Calculated properties

crystal & symmetry & system & measured & theory & remark & theoretical energy gap [eV] \\
\hline
OsCuO3 & R-3 & - & - & HSE06 & doubtful: a missing or small moment may come from starting with too little spin, or none & 0.00 \\
KBaSb & P-62m & - & - & MN12-SX & - & 1.18 \\
TiMoReS6 & P3m1 & - & - & PBEsol+SOC & - & 0.00 \\
Ca2Mo2NO5 & P4/mmm & on the lattice of Sr2Mo2NO5 & - & HSE06 & - & 0.00 \\
Mg2Ge5ZnO8 & P4mm & under 1.5 GPa & - & HSE06 & - & 1.34 \\
In4SiS4 & Cc & -1% [010] uniaxial strain & - & GW (G0W0@PBEsol) & - & 0.85 \\
SnNbMoS6 & P3m1 & - & - & HSE06 & - & 0.00 \\
Sn3Sb & I-42d & - & - & rMS-RPBEl & - & 0.00 \\
TiO2-B & - & +4.5% [001]/[010] shear strain & TiO2 (TiO2 (B), C2/m): band gap 3.0 eV (n-type) & PBEsol+DMFT & - & 4.33 \\
A15 Ta3Sn & - & - & band gap 0 eV (A15, a metal, no gap) & PBEsol & - & 0.00 \\
TlNbO4 & P2/c & - & - & PBEsol & - & 2.17 \\
C2H12Ga2N2 & P2_1/c & +2.25% [001]/[010] shear strain & - & r2SCAN+rVV10 & - & 5.09 \\
Mg2HfGeO6 & R3 & ordering with R3 symmetry, 46% of pairs unlike & - & r2SCAN & - & 4.80 \\
La3Pb4 & Immm & - & - & HSE06 & - & 0.00 \\
CuTiN2 & Pnma & - & - & SG4 & - & 0.00 \\
K5PdAgO2 & P4/mmm & -1% [001] uniaxial strain & - & M06-2X & doubtful & 2.96 \\